Computed values

breakdown of CCHCCO already adsorbed on ruthenium (10-15) into CCHC* and CO* / rev-vdW-DF2 / dTS(C–C) of the breaking bond: 1.77 Å / ν_imag of the transition state (magnitude, slab frozen): 372 1/cm / Q_ads^TS (Bader, net): -1.03 e / zero-point vibrational energy correction to the forward reaction barrier: -0.04 eV
hydroxylated α-Al2O3(0001), with 15.3 bridging OH per nm², Al atom (in AlClHO; bonded to O and Cl, and to 3 O of the surface) of the adsorbed product of the step O-AlCl2* + H2O → O-AlCl(OH)* + HCl (earlier: AlCl3 monomer binds at O-H and loses Cl as HCl), coverage 0.73 per nm² / HSE06 ΔSCF on r2SCAN+rVV10 geometries (remark: not checked against measurements; the product may have lower forms) / aluminum 2p3/2 core-electron binding energy shift (ΔCEBE) from Al bonded to 3 Cl in gaseous AlCl3: -4.48 eV
C [Fd-3m], Mo on C's site, charge +1, 1 unpaired electron, no free-carrier scattering, 1e20 defects/cm³ / PBEsol (partly with r2SCAN force constants) + T-matrix and Boltzmann transport (remark: the same calculation in r2SCAN missed its lab check on dopants that give free carriers; leaves out scattering by the defect's spin or reorientation; rough, as its electronic state depends on the k-points; sensitive to a small gap between the defect's levels) / average phonon-defect relaxation rate 1/τ at 4 THz, mass mismatch only: 3.6 ns⁻¹ / average phonon-defect relaxation rate 1/τ at 6 THz, mass mismatch only: 45 ns⁻¹ / average phonon-defect relaxation rate 1/τ at 8 THz, mass mismatch only: 660 ns⁻¹ / average phonon-defect relaxation rate 1/τ at 12 THz, mass mismatch only: 130 ns⁻¹ / average phonon-defect relaxation rate 1/τ at 16 THz, mass mismatch only: 63 ns⁻¹ / average phonon-defect relaxation rate 1/τ at 24 THz, mass mismatch only: 79 ns⁻¹
elementary step NH3* + * → NH2* + H* on NiSi2(111) with Si termination / harmonic transition-state theory on RPBE//rev-vdW-DF2 / log₁₀ of the forward rate constant kf (s⁻¹) at 200 °C: 3.9 / log₁₀ of the forward rate constant kf (s⁻¹) at 300 °C: 5.3 / log₁₀ of the forward rate constant kf (s⁻¹) at 400 °C: 6.3 / lg(k_rev/s⁻¹) at 300 °C, site-normalised, unit coverages: 1.6 / log10 of the reactive sticking coefficient at 300 °C: -7.5